Calculated properties

Q: What does MACE-MPA-0 (machine-learned potential) give for trigonal Ni2CuIn2 (space group P-3m1, no. 164) (remark: without LO-TO splitting)?
A: The highest Γ-point phonon frequency is 202 cm-1.

Q: What does MACE-MPA-0 (machine-learned potential) give for rhombohedral HgIn4Sb4Te (space group R3m, no. 160) (remark: without LO-TO splitting)?
A: The highest Γ-point phonon frequency is 172 cm-1.

Task: estimate the DFT (PBEsol) result for TaCu (space group P4/nmm) (remark: without LO-TO splitting).
Answer: highest Γ-point phonon frequency 232 cm-1

Task: estimate the DFT (PBEsol) result for HfCo3 (space group Pm-3m) (remark: without LO-TO splitting).
Answer: highest Γ-point phonon frequency 247 cm-1

Task: estimate the rigid-ion Morse (force field) result for trigonal CaZn2O3 (space group P3m1, no. 156) (remark: without LO-TO splitting).
Answer: highest Γ-point phonon frequency 693 cm-1

Task: estimate the DFT (PBEsol) result for tetragonal MnCoGe (space group I4mm, no. 107) (remark: without LO-TO splitting).
Answer: highest Γ-point phonon frequency 269 cm-1

Task: estimate the MACE-MPA-0 (machine-learned potential) result for BaSrNb2O6 (space group Fm-3m) (remark: without LO-TO splitting).
Answer: highest Γ-point phonon frequency 657 cm-1

Task: estimate the DFT (r2SCAN) result for a nanosheet of Sn2SSe (remark: doubtful: it relaxed to a cell whose proportions differ from the given one's by over 8%; without LO-TO splitting).
Answer: highest Γ-point phonon frequency 285 cm-1